| compound | system | theory | remark | result |
|---|---|---|---|---|
| fluorinated alpha-Al2O3(0001), 10.2 F/nm² | ligand transfer F* + Hacac → acac* + HF, which hands acac to a top Al atom (originally bonded to 2 O and 2 F), 1.37 nm² cell | r2SCAN+rVV10 | the starting site has a lower form | interatomic O-Al distance in the activated complex (bond made by the reaction) 2.07 Å; interatomic H-F distance in the activated complex (bond made by the reaction) 1.18 Å; H-O separation at the saddle point (bond broken in the reaction) 1.17 Å; F-Al separation at the saddle point (bond broken in the reaction) 1.87 Å; minimum possible magnitude of the TS imaginary frequency 389 cm⁻¹ |
| 5-coordinate surface site on α-AlF3(01-12) | ligand transfer F* + Sn(acac)2 → acac* + SnF(acac), which hands acac to a top Al atom (originally bonded to 5 F), 1.92 nm² cell | r2SCAN+rVV10 | the saddle covers only a later part of the step; the saddle may be that of another motion | interatomic O-Al distance in the activated complex (bond made by the reaction) 1.79 Å; interatomic Sn-F distance in the activated complex (bond made by the reaction) 2.22 Å; Sn-O interatomic distance at the saddle point, shorter of two bonds the reaction breaks 2.35 Å; Sn-O interatomic distance at the saddle point, longer of two bonds the reaction breaks 4.33 Å; F-Al separation at the saddle point (bond broken in the reaction) 1.71 Å; minimum possible magnitude of the TS imaginary frequency 41 cm⁻¹ |